First-principles data

## C on O's site with added H near the interface of amorphous Al2O3 on bixbyite In2O3(001), 2.5 Å into the bixbyite In2O3 from interface 1
TASK results
remark: one site in one model; a metastable level in HSE06; the same calculation in HSE06 missed its lab check
0/-1 ionization level above the VBM of bixbyite In2O3: 1.73 eV